formula  functional  remark  minimum energy thermochemically required for the reaction at 0 K [eV]
gas-phase DEA channel GaCl(NH2)2 + e⁻ → GaCl(NH2) + NH2⁻  ωB97M-V//ωB97X-D3(BJ)  not checked against measurements  3.09